DFT results

Within r²SCAN, a (101)-oriented tetragonal Cu$_7$AuP$_8$N$_{16}$ surface (space group I-4, #82) (remark: may be polar) is found to have a specific surface energy of 1.48 J m-2.
Within r²SCAN+rVV10, a (10-1)-oriented monoclinic In$_5$Sn$_2$Bi$_5$ surface (space group C2/m, #12) is found to have a specific surface energy of 0.41 J m-2.
Within r²SCAN+rVV10, the (01-15) surface of CO2 (space group R-3c) is found to have a specific surface energy of 0.13 J m-2.
Within r²SCAN, the (011) surface of lautite (CuAsS) is found to have a specific surface energy of 0.45 J m-2.
a (01-13)-oriented trigonal Y$_3$Cu$_2$Ga surface (space group P-3m1, #164) was studied in r²SCAN+rVV10, where its specific surface energy equals 1.39 J m-2.
Within r²SCAN, a (100)-oriented Cu2Sb-type manganese aluminum germanide surface (space group P4/nmm, #129) is found to have a specific surface energy of 1.30 J m-2.
Within r²SCAN, a (21-30)-oriented hexagonal Zr$_5$Sb$_3$P surface (space group P6$_3$/mcm, #193) is found to have a specific surface energy of 1.32 J m-2.
Within r²SCAN, a (100)-oriented monoclinic Fe$_5$Ni$_7$ surface (space group C2/m, #12) is found to have a specific surface energy of 2.50 J m-2.